{"formula": "Mo2 Se3 Te5 W2", "sg": "P3m1", "case": "-1.6% (0001) biaxial strain", "xc": "LDA", "orientationally averaged effective hole mass (harmonic average) [m_0]": 0.760}
{"formula": "La1 O8 Ta2 Y1", "sg": "P2", "xc": "GGA-PBEsol", "orientationally averaged effective hole mass (harmonic average) [m_0]": 2.086}
{"formula": "ordered TlCl0.5I0.5", "sg": "Amm2", "case": "-4.5% [100] uniaxial strain, lateral dimensions fixed", "xc": "LDA", "orientationally averaged effective hole mass (harmonic average) [m_0]": 0.300, "energy relative to the unstrained structure [meV/atom]": 7.935, "σ (uniaxial, tension positive) [GPa]": -1.876}
{"formula": "cubic Li3Bi", "sg": "Fm-3m", "case": "+1.2% (001) biaxial strain", "xc": "GGA-PBE", "orientationally averaged effective hole mass (harmonic average) [m_0]": 0.216, "energy relative to the unstrained structure [meV/atom]": 0.595, "mean in-plane stress σ∥ (positive = tensile) [GPa]": 0.403}
{"formula": "Ag1 Bi1 I4", "sg": "Imma", "xc": "GGA-PBE", "remark": "doubtful", "orientationally averaged effective hole mass (harmonic average) [m_0]": 1.285}
{"formula": "Cr1 O4 Ta1", "sg": "I41md", "case": "+2.4% (110) biaxial strain", "xc": "GGA-PBEsol", "orientationally averaged effective hole mass (harmonic average) [m_0]": 1.907, "largest atomic spin magnetic moment [Bohr magnetons]": 2.770, "energy relative to the unstrained structure [meV/atom]": 10.72, "mean in-plane stress σ∥ (positive = tensile) [GPa]": 6.904}
{"formula": "VNbO5", "sg": "Pm", "case": "-0.8% biaxial strain in the (001) plane", "xc": "GGA-PBE", "orientationally averaged effective hole mass (harmonic average) [m_0]": 2.087}
{"formula": "ordered In0.25Ga0.75Se", "sg": "Cm", "case": "+2.25% [100] uniaxial strain", "xc": "PBE+D3", "orientationally averaged effective hole mass (harmonic average) [m_0]": 0.230}
{"formula": "Ga2 In1 La2 N7 Sc2", "sg": "Imm2", "case": "in the Y2Sc2InGa2N7 lattice", "xc": "r²SCAN", "remark": "doubtful", "orientationally averaged effective hole mass (harmonic average) [m_0]": 0.575}
{"formula": "Ba2SrSeO6", "sg": "R-3", "case": "on the lattice of Ba2SrTeO6", "xc": "r²SCAN", "remark": "doubtful", "orientationally averaged effective hole mass (harmonic average) [m_0]": 2.204}
{"formula": "ordered Hf0.5Zr0.5Se2", "case": "atomically thin sheet, uniaxial ΔL/L0 = +1.2% along the in-plane direction orthogonal to a shortest lattice vector", "xc": "GGA-PBE", "orientationally averaged effective hole mass (harmonic average) [m_0]": 0.170}
{"formula": "ordered Ga0.8Al0.2P", "sg": "Imm2", "case": "-2.4% (001) biaxial strain", "xc": "revPBE+D3(BJ)", "orientationally averaged effective hole mass (harmonic average) [m_0]": 0.244}
{"formula": "Ga3 In1 S1 Se3", "sg": "P3m1", "case": "+2.25% (0001) biaxial strain", "xc": "PBE+D3(BJ)", "orientationally averaged effective hole mass (harmonic average) [m_0]": 0.207, "energy relative to the unstrained structure [meV/atom]": 7.384, "mean in-plane stress σ∥ (positive = tensile) [GPa]": 2.116}
{"formula": "Mo1 S1 Te1", "case": "atomically thin sheet, uniaxial Δa/a0 = +2% at fixed transverse dimensions, with a the shortest lattice vector", "xc": "LDA (VWN)", "orientationally averaged effective hole mass (harmonic average) [m_0]": 3.335}
{"formula": "Be1 S1 Se2 Zn2", "sg": "P3m1", "xc": "r²SCAN", "orientationally averaged effective hole mass (harmonic average) [m_0]": 0.359}
{"formula": "Hf1 Sb2 Zn1", "sg": "R3m", "xc": "GGA-PBEsol", "remark": "doubtful: the gap is so narrow that the bands may be inverted", "orientationally averaged effective hole mass (harmonic average) [m_0]": 0.435}
{"formula": "Ba1 C1 O3", "sg": "Pnma", "xc": "SCAN", "orientationally averaged effective hole mass (harmonic average) [m_0]": 2.376}
{"formula": "C2 Si1 Ti1", "sg": "P3m1", "xc": "GGA-PBEsol", "orientationally averaged effective hole mass (harmonic average) [m_0]": 0.689}
{"formula": "Al3 As4 In2 Sb1", "sg": "Cm", "xc": "r²SCAN", "orientationally averaged effective hole mass (harmonic average) [m_0]": 0.326}
{"formula": "Ca2 In2 O5", "sg": "Ima2", "case": "+1% biaxial (001) strain at constant perpendicular cell length", "xc": "GGA-PBE", "remark": "doubtful", "orientationally averaged effective hole mass (harmonic average) [m_0]": 0.916}
{"formula": "Ga1 O3 Y1", "sg": "C2/m", "xc": "LDA", "remark": "doubtful", "orientationally averaged effective hole mass (harmonic average) [m_0]": 1.860}
{"formula": "Cd2 Mg1 O4 Sn1", "sg": "Amm2", "case": "+2% [010] uniaxial strain", "xc": "PBE+D3(BJ)", "orientationally averaged effective hole mass (harmonic average) [m_0]": 0.726, "energy relative to the unstrained structure [meV/atom]": 0.511, "σ (uniaxial, tension positive) [GPa]": 1.116}
{"formula": "Al2PAs", "sg": "R3m", "xc": "PBE+D3", "orientationally averaged effective hole mass (harmonic average) [m_0]": 0.284}
{"formula": "ordered Mg0.6Cd0.4O", "sg": "I4/mmm", "xc": "GGA-PBEsol", "orientationally averaged effective hole mass (harmonic average) [m_0]": 0.662}
{"formula": "SbBN2", "sg": "C2/m", "case": "+2.4% biaxial strain in the (100) plane", "xc": "rVV10", "remark": "doubtful: the gap is so narrow that the bands may be inverted", "orientationally averaged effective hole mass (harmonic average) [m_0]": 0.615}
{"formula": "ordered Al0.6Ga0.4N", "sg": "R-3m", "xc": "GGA-PBE", "orientationally averaged effective hole mass (harmonic average) [m_0]": 1.221}
{"formula": "Ga1 Li1 O4 Si1", "sg": "C2/m", "case": "pressure: 8 GPa", "xc": "GGA-PBEsol", "orientationally averaged effective hole mass (harmonic average) [m_0]": 1.550}
{"formula": "ordered Sn0.5Si0.5C", "sg": "P3m1", "xc": "WC", "orientationally averaged effective hole mass (harmonic average) [m_0]": 0.467}
{"formula": "Al2 As1 B2 N3", "sg": "Pmm2", "case": "pressure: 8 GPa", "xc": "rev-vdW-DF2", "remark": "doubtful: the gap is so narrow that the bands may be inverted", "orientationally averaged effective hole mass (harmonic average) [m_0]": 0.182}
{"formula": "Hg1 Pb6 S8 Zn1", "sg": "P2/m", "xc": "optB88-vdW", "orientationally averaged effective hole mass (harmonic average) [m_0]": 0.467}
{"formula": "Ca3 S1 Si1", "sg": "P3m1", "xc": "rev-vdW-DF2", "remark": "doubtful", "orientationally averaged effective hole mass (harmonic average) [m_0]": 0.787}
{"formula": "In5 Sb1 Se9", "case": "atomically thin sheet", "xc": "GGA-PBEsol", "orientationally averaged effective hole mass (harmonic average) [m_0]": 0.427}